Computed values

Calculations on monoclinic Be2Ge2PAs3 (C2) with hybrid DFT (HSE06) yield an effective mass of electrons of 0.32 m_0.

With TASK, we obtain for rhombohedral SrBaNBr (R-3m) an effective mass of electrons of 0.60 m_0.

Calculations on trigonal tin mercury sulfide SnHgS2 (P-3m1) with rSCAN yield an effective mass of electrons of 0.33 m_0.

Calculations on orthorhombic sodium silver telluride NaAgTe (Cmme) with TASK (remark: doubtful) yield an effective mass of electrons of 0.35 m_0.

Calculations on orthorhombic Li2CdCl2Br2 (Cmmm) with DFT (r2SCAN) yield an effective mass of electrons of 0.35 m_0.

With mTASK, we obtain for trigonal calcium tin telluride Ca2SnTe3 (P-3m1) an effective mass of electrons of 0.35 m_0.

Calculations on rhombohedral rubidium scandium oxide RbScO2 (R-3m) with LAK yield an effective mass of electrons of 0.61 m_0.

Calculations on orthorhombic lanthanum bismuth aluminum oxide LaBiAl2O6 (Imm2) with AM05 yield an effective mass of electrons of 0.38 m_0.

With DFT (LDA), we obtain for MgAg2SnS4 (P-42m) (remark: doubtful) an effective mass of electrons of 0.11 m_0.

Calculations on tetragonal GeSn4SeTe4 (I4mm) with DFT (r2SCAN) yield an effective mass of electrons of 0.17 m_0.

With hybrid DFT (HSE06), we obtain for rhombohedral gallium carbide Ga4C3 (R-3m) an effective mass of electrons of 0.22 m_0.

Calculations on cubic cesium sodium selenide Cs3NaSe (Pm-3m) with DFT (PBEsol) yield an effective mass of electrons of 0.27 m_0.

With DFT (r2SCAN), we obtain for RbKBaSrI6 (R3) an effective mass of electrons of 0.36 m_0.

With hybrid DFT (HSE06), we obtain for rhombohedral Ga3Al2P2Sb3 (R3m) an effective mass of electrons of 0.18 m_0.

With r2SCAN+rVV10, we obtain for trigonal Sn2PtS3Se3 (P3m1) an effective mass of electrons of 0.42 m_0.

Calculations on monoclinic In2Ga3P4Sb (Cm) with HSEsol yield an effective mass of electrons of 0.10 m_0.